Computed values

compound	symmetry	system	theory	result	expt.
Rb4GeO4	C2/c	-	r²SCAN	D_calc 4.18 g/cm3; signed distance to the hull of all other phases (positive above) -54 meV per atom; cohesive energy 3.79 eV per atom	-
Li2ZrF6	P-31m	-	r²SCAN	D_calc 3.69 g/cm3; signed distance to the hull of all other phases (positive above) -10 meV per atom; cohesive energy 5.26 eV per atom	-
4Hc-TaSe2	-	-	optB86b-vdW	D_calc 8.56 g/cm3; signed distance to the hull of all other phases (positive above) -56 meV per atom; electronic DOS g(EF) 0.87 per eV per atom	TaSe2 (2H, P63/mmc): density 8.66 g/cm³
ErNi2Si2	I4/mmm	-	r²SCAN	D_calc 7.81 g/cm3; signed distance to the hull of all other phases (positive above) -76 meV per atom; electronic DOS g(EF) 0.60 per eV per atom	-
rock-salt ThS	-	-	PBE	D_calc 9.39 g/cm3; signed distance to the hull of all other phases (positive above) -213 meV per atom; cohesive energy 6.53 eV per atom; electronic DOS g(EF) 0.68 per eV per atom	density 9.56 g/cm³ (given as specific gravity), cohesive energy 6.55 eV per atom (heat of atomization)
NaHf4P5	I4/m	-	r²SCAN	D_calc 8.04 g/cm3; signed distance to the hull of all other phases (positive above) 24 meV per atom; cohesive energy 5.57 eV per atom; electronic DOS g(EF) 0.27 per eV per atom	-
TlF	Pbcm	-	vdW-DF-cx	D_calc 8.81 g/cm3; signed distance to the hull of all other phases (positive above) -197 meV per atom	density 8.36 g/cm³ (293 K)
Ba2CoNbO6	I4/mmm	-	r²SCAN	D_calc 6.50 g/cm3; signed distance to the hull of all other phases (positive above) 55 meV per atom; cohesive energy 5.93 eV per atom	-
MnBrCl	Pmmn	-	r2SCAN+rVV10	D_calc 3.42 g/cm3; signed distance to the hull of all other phases (positive above) 75 meV per atom; cohesive energy 3.45 eV per atom	-
Sr2NBr	R-3m	-	r²SCAN	D_calc 4.56 g/cm3; signed distance to the hull of all other phases (positive above) -109 meV per atom; cohesive energy 3.95 eV per atom	-
YbAu4	I4/m	-	r2SCAN+rVV10	D_calc 17.10 g/cm3; electronic DOS g(EF) 1.26 per eV per atom	-
delta-LaB3O6	-	-	r²SCAN	D_calc 4.88 g/cm3; signed distance to the hull of all other phases (positive above) 2 meV per atom; cohesive energy 6.94 eV per atom	LaB3O6 (C2/c): density 4.2 g/cm³ (single crystal, X-ray density, X-ray diffraction)
Sm2Al2O5(OH)	Cm	no spin	r²SCAN	D_calc 6.93 g/cm3; electronic DOS g(EF) 0.095 per eV per atom	-
NaH	P6_3/mmc	-	r²SCAN	D_calc 1.44 g/cm3; signed distance to the hull of all other phases (positive above) 23 meV per atom; cohesive energy 1.97 eV per atom	NaH (Fm-3m): cohesive energy 91.8 kcal/mol (298 K); NaH (rock salt, Fm-3m): density 1.36 g/cm³ (X-ray density)
CuAlSeS	I2_12_12_1	-	r2SCAN+rVV10	D_calc 4.25 g/cm3; signed distance to the hull of all other phases (positive above) 8 meV per atom; cohesive energy 4.26 eV per atom	-
NaSr3TaO6	R-3c	-	r²SCAN	D_calc 5.83 g/cm3; signed distance to the hull of all other phases (positive above) -42 meV per atom; cohesive energy 5.91 eV per atom	-